Calculated properties

When Ba$_7$Au$_2$N$_2$ (C2/m, no. 12) is calculated with r2SCAN meta-GGA, the Ba–N nearest-neighbor distance is 2.52 Å and the Ba–Au nearest-neighbor distance is 3.32 Å.
We ran r2SCAN meta-GGA on LaAu$_4$In$_2$ (I4/mmm, no. 139) and found that its Au–Au nearest-neighbor distance is 2.80 Å, its In–In nearest-neighbor distance is 2.87 Å and its La–Au nearest-neighbor distance is 3.10 Å.
When LaNiZn3 (Cmcm) is calculated with r2SCAN meta-GGA, the Ni–Zn nearest-neighbor distance is 2.44 Å and the La–Ni nearest-neighbor distance is 3.00 Å.
We ran r2SCAN meta-GGA on Au$_5$Sn (Cmmm, no. 65) and found that its Au–Au nearest-neighbor distance is 2.90 Å and its Au–Sn nearest-neighbor distance is 2.96 Å.
We ran r2SCAN meta-GGA on CaCu$_9$Al$_4$ (I4/mcm, no. 140) and found that its Cu–Cu nearest-neighbor distance is 2.46 Å, its Cu–Al nearest-neighbor distance is 2.47 Å and its Ca–Al nearest-neighbor distance is 3.37 Å.
We ran r2SCAN meta-GGA on Li$_4$PdHgSn$_2$ (P-4m2, no. 115) and found that its Li–Sn nearest-neighbor distance is 2.74 Å, its Pd–Sn nearest-neighbor distance is 2.74 Å, its Li–Li nearest-neighbor distance is 2.77 Å and its Li–Hg nearest-neighbor distance is 2.89 Å.
When KAg$_2$PSe$_4$ (I-42m, no. 121) is calculated with r2SCAN+rVV10, the P–Se nearest-neighbor distance is 2.22 Å, the Ag–Se nearest-neighbor distance is 2.68 Å and the K–Se nearest-neighbor distance is 3.31 Å.
When LiIr(SO$_4$)$_2$ (C2/m, no. 12) is calculated with r2SCAN meta-GGA, the S–O nearest-neighbor distance is 1.43 Å, the Li–O nearest-neighbor distance is 1.97 Å and the Ir–O nearest-neighbor distance is 2.04 Å.
When RbNaAgH$_3$ (P2$_1$/m, no. 11) is calculated with r2SCAN meta-GGA, the Ag–H nearest-neighbor distance is 1.75 Å, the Na–H nearest-neighbor distance is 2.34 Å and the Rb–H nearest-neighbor distance is 2.85 Å.
We ran r2SCAN meta-GGA on CuNi$_4$S$_8$ (F-43m, no. 216) and found that its Cu–S nearest-neighbor distance is 2.24 Å and its Ni–S nearest-neighbor distance is 2.24 Å.
When FeIr4Zn2Ge (P4/mmm) is calculated with r2SCAN meta-GGA, the Ir–Ge nearest-neighbor distance is 2.59 Å, the Ir–Zn nearest-neighbor distance is 2.59 Å and the Fe–Ir nearest-neighbor distance is 2.62 Å.
We ran r2SCAN meta-GGA on YPt$_7$Bi$_2$P$_2$ (I4/mmm, no. 139) and found that its Pt–P nearest-neighbor distance is 2.27 Å, its Pt–Bi nearest-neighbor distance is 2.82 Å and its Y–Pt nearest-neighbor distance is 2.82 Å.
We ran r2SCAN+U on Rb5UF9 (Cmc21) and found that its U–F nearest-neighbor distance is 2.25 Å and its Rb–F nearest-neighbor distance is 2.72 Å.
We ran r2SCAN meta-GGA on TiTa$_2$Te$_4$ (C2/m, no. 12) and found that its Ta–Te nearest-neighbor distance is 2.75 Å and its Ti–Te nearest-neighbor distance is 2.79 Å.
We ran r2SCAN+rVV10 on CuMnFeTe3 (P21/m) and found that its Fe–Fe nearest-neighbor distance is 2.52 Å, its Cu–Te nearest-neighbor distance is 2.59 Å, its Fe–Te nearest-neighbor distance is 2.59 Å and its Mn–Te nearest-neighbor distance is 2.69 Å.
We ran r2SCAN meta-GGA on Ti$_2$ZnN (Cmcm, no. 63) and found that its Ti–N nearest-neighbor distance is 2.06 Å and its Zn–Zn nearest-neighbor distance is 2.45 Å.
We ran r2SCAN meta-GGA on Cu$_6$Zn (R-3, no. 148) and found that its Cu–Cu nearest-neighbor distance is 2.53 Å and its Cu–Zn nearest-neighbor distance is 2.55 Å.
We ran r2SCAN meta-GGA on Zn$_3$Al (P4/mmm, no. 123) and found that its Zn–Zn nearest-neighbor distance is 2.73 Å and its Al–Al nearest-neighbor distance is 2.76 Å.
We ran r2SCAN meta-GGA on Mg$_2$RhIr$_5$B$_2$ (P4/mbm, no. 127) and found that its Ir–B nearest-neighbor distance is 2.13 Å, its Rh–Ir nearest-neighbor distance is 2.65 Å and its Mg–B nearest-neighbor distance is 2.68 Å.
When Hf$_3$Pt$_{12}$Al (P4/mmm, no. 123) is calculated with r2SCAN meta-GGA, the Pt–Al nearest-neighbor distance is 2.77 Å, the Pt–Pt nearest-neighbor distance is 2.77 Å and the Hf–Pt nearest-neighbor distance is 2.80 Å.
When Ca$_3$Pd$_4$Sn$_2$P$_2$ (P-3m1, no. 164) is calculated with r2SCAN meta-GGA, the Pd–P nearest-neighbor distance is 2.54 Å, the Pd–Sn nearest-neighbor distance is 2.72 Å and the Ca–Pd nearest-neighbor distance is 2.88 Å.
When Rb2MgSnTe4 (I-42m) is calculated with r2SCAN+rVV10, the Sn–Te nearest-neighbor distance is 2.77 Å, the Mg–Te nearest-neighbor distance is 2.84 Å and the Rb–Rb nearest-neighbor distance is 3.66 Å.
We ran r2SCAN meta-GGA on CaLaZnSn (F-43m) and found that its Ca–Sn nearest-neighbor distance is 3.31 Å, its Ca–Zn nearest-neighbor distance is 3.31 Å and its La–Zn nearest-neighbor distance is 3.31 Å.
When ZrTi2NiPd3As4 (Pm) is calculated with r2SCAN meta-GGA, the Ni–As nearest-neighbor distance is 2.38 Å, the Pd–As nearest-neighbor distance is 2.42 Å, the Ti–As nearest-neighbor distance is 2.52 Å and the Zr–As nearest-neighbor distance is 2.68 Å.